When Ag2ZnSiSe3S (Pmn21, no. 31) is calculated with hybrid DFT (HSE06) (remark: doubtful: it includes the strain energy of another functional's geometry), the enthalpy of mixing ΔH_mix from the Pmn21 end members Ag2ZnSiS4 and Ag2ZnSiSe4 is -4.739 meV/atom.